{"formula": "Ga2Se4Te", "sg": "C2/m", "xc": "rVV10", "computed band gap Eg [eV]": 0.77}